Calculated properties

Q: What does PBEsol on r²SCAN+rVV10 geometries give for Ti impurity replacing Hf at the 180° DW on (010) in the polar o-phase (Pca2_1) of Hf0.5Zr0.5O2 (tetragonal pattern preserved, polar layers aligned, layered cation ordering alternating along c, charge state 0, defect at (0, 0, 0) in the nonpolar parent cell, one defect per 53 Å² of wall area, wall motion with O remaining inside its cation tetrahedron) (remark: not checked against measurements)?
A: The energy barrier for the DW to step through the point defect, easy direction of motion is 0.097 eV, the energy barrier for the domain wall to step through the defect in the harder direction is 0.160 eV, the largest overall uphill energy for the domain wall to get past the defect, easier of the two directions is 0.317 eV, the overall energy barrier for the domain wall to pass the defect, harder direction is 0.317 eV and the total barrier to moving the same area of domain wall with no defect present is 0.127 eV.